(013)-oriented TiV2Mo surface (Immm) by r2SCAN => WF 3.79 eV